DFT results

LAK on r2SCAN geometries predicts that a Ga atom (bonded to 4 O; 3.61 Å from the defect) at an O vacancy (charge 0; the missing O was bonded to 2 In and 1 Zn; nearest metals In at 1.8 Å, Zn at 2.1 Å, In at 2.5 Å, Ga at 3.1 Å and Ga at 3.6 Å) in low-density a-InGaZnO4 (ρ = 5.24 g/cm³) (remark: such values missed their lab check; a learned potential made the glass) has a ⁷¹Ga quadrupole coupling constant (C_Q) of 18.3 MHz.